Computed values

transition-state theory on optB88-vdW//r2SCAN+rVV10 run on clean (0001) surface of ruthenium, bis(ethylcyclopentadienyl)ruthenium adsorbed on a full inhibitor layer of (dimethylamino)dimethyl(3,3,3-trifluoropropyl)silane (bound by SiMe2(C2H4CF3)(NMe2) → SiC7H15NF3* + ½ H2; 1.9 per nm²), less one molecule per cell,, 1.57 nm² cell, gas at 10 Pa (remark: not checked against measurements; with estimated vibrations) finished: log10 θ_mol,eq (fractional, non-reactive) at 250 °C = 0.0
transition-state theory on rev-vdW-DF2//r2SCAN+rVV10 run on clean (110) surface of tungsten, tetrakis(dimethylamido)hafnium adsorbed on a full inhibitor layer of pinacolborane (bound by HBpin → BC6H12O2* + ½ H2; 2.7 per nm²), 1.48 nm² cell, gas at 10 Pa (remark: not checked against measurements; with estimated vibrations) finished: log10 θ_mol,eq (fractional, non-reactive) at 250 °C = -9.7
transition-state theory on rev-vdW-DF2//r2SCAN+rVV10 run on bare (100) face of TiN, Mo(CO)6 adsorbed on a full inhibitor layer of 2,2,6,6-tetramethyl-3,5-heptanedione (enol) (bound by Hthd → C11H19O2* + ½ H2; 1.7 per nm²), 1.78 nm² cell, gas at 10 Pa (remark: not checked against measurements; its electronic state is in doubt; with estimated vibrations) finished: log10 θ_mol,eq (fractional, non-reactive) at 250 °C = -9.5
transition-state theory on optB88-vdW//r2SCAN+rVV10 run on amorphous SiO2 with 4.1 OH per nm², dicarbonyl(cyclopentadienyl)(ethyl)ruthenium adsorbed on a full inhibitor layer of bis(dimethylamino)dimethylsilane (bound by SiMe2(NMe2)2 + H* → SiC4H12N* + C2H7N; 2.1 per nm²), less one molecule per cell,, 1.45 nm² cell, gas at 10 Pa (remark: not checked against measurements; one patch of a glass that a learned potential made; the reference layer relaxed to a lower form; the slab has a lower form; with estimated vibrations) finished: log10 θ_mol,eq (fractional, non-reactive) at 250 °C = -5.0